| Formula | Symmetry | Theory | Remark | top zone-centre optical mode [cm-1] |
|---|---|---|---|---|
| SnGeSe4 | Cmmm | DFT-PBE | without LO-TO splitting | 196 |
| Ti3CN2 | P-3m1 | MACE-MPA-0 (machine-learned potential) | without LO-TO splitting | 656 |